First-principles data

1. Co3Rh in No. 187, under an applied pressure of 10 GPa: CHGNet 0.3.0 (machine-learned potential) atomic volume 11.4 A^3/atom